Compound; Symmetry; System; expt.; Method; Remark; EA [eV]
ordered Sn0.5Ge0.5O2; I4_1/a, no. 88; (001) slab, 5.4 Å thick film; -; MS2; -; 6.2
LiOH; P4/nmm, no. 129; 2D slab, 2 monolayers; -; DFT-LDA; -; 1.2
monoclinic ZrO2; P2_1/c, no. 14; (010) slab, 7.8 Å thick film; ZrO2 (phase not stated): electron affinity = 2.07 eV; r2SCAN meta-GGA; -; 1.3
hexagonal-diamond Ge; P6_3/mmc, no. 194; (11-20) slab, 6.0 Å thick hydrogen-passivated film; -; PBE+rVV10L; -; 3.1
InAs; -; (10-10) film, about 8 Å thick, with P for the outermost As; -; HSE06@PBE; -; 4.2
MoSeTe; P-3m1; sheet, 2 layers; -; DFT-LDA; -; 3.8
AlB3N3P; Cm, no. 8; (010) slab, 5.6 Å thick film; -; vdW-DF-C09; -; 3.7
Li2MgPb; P63/mmc; (0001) surface, 4.3 Å film; -; RPBE; -; 2.6
ilmenite NaBiO3; R-3; (11-20) surface, 8.4 Å film; -; r2SCAN meta-GGA; -; 5.8
ordered Si0.5Sn0.5; Pmm2, no. 25; (100) slab, 14.7 Å thick hydrogen-passivated film; -; DFT (PBEsol); -; 3.7
ordered InSe0.5S0.5; R3m, no. 160; 2D slab, 3 monolayers; -; PBE+D3(BJ); doubtful; 4.6
3C-SiC; F-43m; (110) surface, 12.3 Å film, hydrogen-capped; -; DFT (PBE); -; 3.3
PbCdSSe; P63mc; (10-10) surface, 10.7 Å film; -; HSE06@PBE; -; 3.6
InAlPAs; R3m, no. 160; (11-20) slab, 8.2 Å thick film; -; DFT (PBE); -; 3.9
ilmenite-type LiNbO3; R-3; (10-11) surface, 4.3 Å film; LiNbO3 (R3c): electron affinity = 1.5 eV; rev-vdW-DF2; -; 4.2
RbBr; Pm-3m, no. 221; (110) slab, 16.8 Å thick film; -; DFT-LDA; -; 1.7